Simulation summary

C9H12INO3 (space group P21, monoclinic) was studied in r2SCAN+rVV10, where its N 2p orbital occupancy per atom equals 3.9, its DOS-weighted average of E − E_VBM over occupied N 2p states equals -7.50 eV, its I 5p orbital occupancy per atom equals 4.9 and its DOS-weighted average of E − E_VBM over occupied I 5p states equals -1.43 eV.
Ba4Mg3Ag (space group P4/mmm, tetragonal) was studied in r²SCAN, where its Ba 5p orbital occupancy per atom equals 6.0, its EF-referenced center of mass of the occupied Ba 5p partial DOS equals -14.26 eV, its Ag 4d orbital occupancy per atom equals 9.9 and its EF-referenced center of mass of the occupied Ag 4d partial DOS equals -4.66 eV.
Ag9ZnIn2 (space group P4/mmm, tetragonal) was studied in r²SCAN, where its In 5p orbital occupancy per atom equals 2.6 and its EF-referenced center of mass of the occupied In 5p partial DOS equals -3.37 eV.
Within r²SCAN, Mg2ZnInGa (space group P21/m, monoclinic) is found to have a Zn 3d orbital occupancy per atom of 9.9, an EF-referenced center of mass of the occupied Zn 3d partial DOS of -7.84 eV, an In 5s orbital occupancy per atom of 1.5, an EF-referenced center of mass of the occupied In 5s partial DOS of -5.53 eV, an In 5p orbital occupancy per atom of 2.8 and an EF-referenced center of mass of the occupied In 5p partial DOS of -2.58 eV.